## monoclinic GeS2 [Pc, no. 7], Sn replacing Ge (site 1 of 6), 1-in-12 replacement
PBEsol results
a: 6.795 Å
length of lattice vector b: 22.65 Å
lattice parameter c: 6.911 Å
average of the 4 shortest interatomic distances from the doping site: 2.403 Å
relative change in volume per atom: 2.364 %